DFT results

According to r²SCAN+SOC, V2NbTa2C5 (I4/mmm) has an atomic volume of 10.4 A^3/atom.